[DFT (r2SCAN)] amorphous form of InGaZnO4, O atom (bonded to 2 In and 2 Ga; 3.22 Å from the defect) at interstitial H (charge +1; as a hydroxyl; nearest metals Zn at 2.2 Å, In at 2.6 Å, Ga at 2.7 Å, In at 2.8 Å and Ga at 2.9 Å) (remark: not checked against measurements; a learned potential made the glass; without the cell's charged background, about 0.2 eV higher per unit of positive charge; with the core hole its sign may differ): initial-state O 1s binding-energy shift (relative to its element's mean in the defect-free film) = 0.16 eV, initial-state O 1s binding-energy shift (relative to the same atom without the defect) = 0.26 eV